Simulation summary

## amorphous InGaZnO4 quenched at 270 K/ps, O atom (bonded to 1 Ga and 2 Zn; 3.08 Å from the defect) at an O vacancy holding one H (charge +1; as H on metal; the missing O was bonded to 2 In and 2 Ga; nearest metals Ga at 1.9 Å, In at 2.2 Å, Ga at 2.6 Å, In at 2.8 Å and In at 3.5 Å)
r2SCAN results
remark: such values missed their lab check; a learned potential made the glass; the sign means little, as η is near 1
quadrupole coupling C_Q of ¹⁷O: -3.79 MHz
field-gradient asymmetry η: 0.94